formula, space group, system, theory, remark, result
aqueous cleavage of the Si-Si bond of Si(AsH2)(SiH3)(OH)-SiH3 (a cluster model of silicon with arsenic) by F⁻, -, "microsolvated by 3 extra waters, 1 mol/L etchant, associative route, not the most favorable path found", ωB97M-V/C-PCM//B3LYP-D4, this method missed its lab check, "effective activation Gibbs energy at 25 °C (maximum rise above the lowest preceding minimum, reactants included) 59.1 kJ mol⁻¹"
Cl⁻ formation from gas-phase ScCl₂Br⁻ by neutral loss of ScClBr, -, -, ωB97M-V//ωB97X-D3(BJ), "not checked against measurements; unsure, as CCSD(T) disagrees", energy change on dissociation at 0 K 3.46 eV
diamond cubic Si, -, "Osᵢ defect, q = -1, S = 1/2, near-D2d symmetry", HSE, -, summed spin population Σρ(Os) 0.48 electrons; summed spin population Σρ(Si) 0.52 electrons
gaseous HfF4(CO), -, name: carbonyltetrafluorohafnium, ωB97X-D3(BJ), -, distance from the Hf centre to the nearest ligand F atom 1.904 Å; maximum centre-to-ligand Hf–F distance 1.917 Å; Hf–C distance 2.685 Å; smallest C–Hf–F valence angle 76 deg; largest C–Hf–F bond angle 180 deg; smallest fluorine–hafnium–fluorine angle 103 deg
corundum (Al₂O₃), -, "Sb_Al defect, charge -1, spin 1/2, about C3 symmetry, nucleus: Al with 6 O at 1.88 to 2.00 Å, 3.17 Å from the atom with the most spin", HSE, the isotropic part lacks core polarization, ²⁷Al Fermi contact coupling A_iso -4.22 MHz; b(²⁷Al) = (A∥ − A_iso)/2 1.82 MHz
interstitial Bi in amorphous Si₃N₄, -, "q = -1, EF = Eg/2 above the VBM, average of the lowest-energy sites of all cells", r²SCAN+rVV10 on r²SCAN geometries, not checked against measurements; a learned potential made the glass; the guest binds to a flaw of the glass in some cells, insertion energy relative to bulk Bi 3.82 eV; E_sol (ref. free Bi atom) 1.28 eV
the gas-phase ion-pair formation e⁻ + TeCl(OEt) → TeCl⁻ + OEt⁺ (rearranged) + e⁻, -, -, ωB97M-V//ωB97X-D3(BJ), not checked against measurements, reaction threshold energy from thermochemistry at 0 K 6.12 eV
BN, F4̄3m, "Mo_B defect, +1 charge state with 2 unpaired e⁻", HSE, "from a small supercell, whose images affect the defect strongly", onsite force constant Φii of the molybdenum atom along any direction 38.0 eV/Å²